Simulation summary

Q: What does binary-encounter-Bethe (BEB) theory on G0W0 levels//ωB97X-D3(BJ) give for gaseous P(OH)(OiPr)2 (name: hydroxydiisopropoxyphosphine) (remark: not checked against measurements)?
A: The electron-impact total ionization cross section (TICS) at 10 eV is 0.0949 Å², the electron-impact total ionization cross section (TICS) at 12 eV is 0.559 Å², the electron-impact total ionization cross section (TICS) at 15 eV is 2.64 Å², the electron-impact total ionization cross section (TICS) at 20 eV is 8.10 Å², the electron-impact total ionization cross section (TICS) at 30 eV is 16.5 Å² and the electron-impact total ionization cross section (TICS) at 50 eV is 23.8 Å².

Q: What does binary-encounter-Bethe (BEB) theory on G0W0 levels//ωB97X-D3(BJ) give for gaseous YOBr (name: bromooxoyttrium) (remark: not checked against measurements)?
A: The electron-impact total ionization cross section (TICS) at 10 eV is 0.0996 Å², the electron-impact total ionization cross section (TICS) at 12 eV is 1.42 Å², the electron-impact total ionization cross section (TICS) at 15 eV is 3.53 Å², the electron-impact total ionization cross section (TICS) at 20 eV is 6.14 Å², the electron-impact total ionization cross section (TICS) at 30 eV is 9.13 Å² and the electron-impact total ionization cross section (TICS) at 50 eV is 11.4 Å².